Hg2OTe (I-42d); DFT-r2SCAN; crystal density 9.067 g/cm³; mean nearest-neighbour distance 2.423 Å; a 5.847 Å; cell length c 11.67 Å; mean distance between the mercury site and the 2 closest atoms 2.283 Å
cubic BAs (F-43m), -3% uniaxial strain along [001]; DFT-HSE06; crystal density 5.335 g/cm³; mean nearest-neighbour distance 2.055 Å; shortest bond length from As to its first coordination sphere 2.055 Å; largest As–ligand distance in the first coordination shell 2.055 Å; mean lateral strain ε_lat 0.641 % [measured: unstrained BAs (zincblende, F-43m): density = 5.22 g/cm³ (300 K)]